formula  case  theory  remark  result
α-cristobalite SiO2(101) with 2.4 OSiMe3 and 2.4 OH per nm²  surface C atom (bonded to 3 H, and to C of the adsorbate; 1.1 Å below the adsorbate-free surface's top heavy atom) beside reacted acetylacetone (enol) (turned into C6H11O2 (with CH3 from the slab, on Si)), coverage 0.61 per nm²  r2SCAN+rVV10  one of several forms of this termination; other products may be lower  bonded C–H distance 1.09 Å; C–C bond length to the adsorbate 1.53 Å
pristine (0001) facet of α-phase Al2O3  C atom (bonded to 2 H, O and C) of intact adsorbed EtOH, at a coverage of 0.73/nm²  r2SCAN+rVV10  -  bonded C–H distance 1.09 Å; bonded C–O distance 1.47 Å; bond distance R(C–C) 1.50 Å; height along the surface normal, measured from the adsorbate-free slab's topmost heavy atom 2.8 Å